Computed values

crystal; symmetry; case; theory; remark; result
Si2N2O; Cmc21; P on Si's site next to interstitial H, charge 0, atom: P with 1 H at 1.42 Å, 1 O at 1.61 Å and 3 N at 1.69 to 1.89 Å, part of the defect; DFT (r2SCAN); -; ground-state Bader charge of P 3.34 e
gas-phase reaction ScCl2(NHMe) → ScCl2 + NHMe; -; -; PBE0-D3(BJ); not checked against measurements; "ΔH_diss(298 K) of the bond 383.7 kJ/mol; entropy of reaction at 298 K and 1 bar 165 J/(mol K)"